First-principles data

* Mg3ZnO4 in P4/mmm: PBEsol calculated lowest direct bandgap 3.524 eV